First-principles data

| formula | symmetry | system | method | mean outward shift of the defect site's first shell of neighbours [Å] | largest shift of a host atom [Å] |
|---|---|---|---|---|---|
| AlSb | - | neutral vacancy on the antimony sublattice, 32 atoms per supercell | PBEsol | -0.366 | 0.366 |
| HfZrC2 | P4/mmm, #123 | neutral vacancy on the zirconium sublattice, 32 atoms per supercell | r2SCAN | 0.097 | 0.100 |
| TaNbN2 | Pmma, #51 | neutral vacancy on the nitrogen sublattice (next to 4 Nb and 2 Ta), 32 atoms per supercell | PBEsol | -0.004 | 0.037 |
| TiMoAl10 | P312, #149 | neutral titanium-on-aluminum antisite (site 4 of 5), 36 atoms per supercell | PBE | 0.012 | 0.028 |
| NiCoSi4 | R-3m, #166 | neutral vacancy on the cobalt sublattice, 24 atoms per supercell | PBE | -0.050 | 0.141 |
| B27 TiSi | - | neutral vacancy on the titanium sublattice, 32 atoms per supercell | PBEsol | -0.095 | 0.134 |
| SnSi2 | P3m1, #156 | neutral vacancy on the tin sublattice (site 2 of 4), 36 atoms per supercell | r2SCAN | -0.671 | 0.761 |
| K2PdCl4 | P4/mmm, #123 | neutral vacancy on the chlorine sublattice, biaxially strained by +0.75% in the (001) plane, cell of 28 atoms | PBEsol | 0.112 | 0.222 |